tetragonal Ir2PtGe7 [I4/mmm, No. 139], (110) surface | r²SCAN | surface energy 0.8 J/m2
tetragonal V6TcRh [I4/mmm, No. 139], (102) surface | r²SCAN | surface energy 3.3 J/m2
Ba5Sn2O9 [C2/m], (40-1) surface | r²SCAN | surface energy 0.8 J/m2
Hf3TiN2 [Amm2], (001) surface | r²SCAN | surface energy 2.3 J/m2
rhombohedral HgIn2S4 (mercury thioindate) [R3m, No. 160], (02-21) surface | r2SCAN+rVV10 | surface energy 0.5 J/m2
hexagonal YCuAl [P-62m, No. 189], (11-21) surface | r²SCAN | surface energy 1.4 J/m2
orthorhombic BaV2WO6 [Amm2, No. 38], (100) surface | r²SCAN | surface energy 1.1 J/m2
Ni3SnN [Pm-3m], (221) surface, no spin | r²SCAN | surface energy 0.9 J/m2
monoclinic Y4CoIr3Al4 [Pm, No. 6], (11-2) surface | r²SCAN | surface energy 1.5 J/m2
hexagonal NbNi6Al [P63/mmc, No. 194], (10-10) surface, spin polarization neglected | r²SCAN | surface energy 2.4 J/m2
trigonal YAl2Si2 [P-3m1, No. 164], (01-12) surface | r²SCAN | surface energy 0.9 J/m2
Ni2PtGa3 [P212121], (110) surface, no spin | r²SCAN | surface energy 1.5 J/m2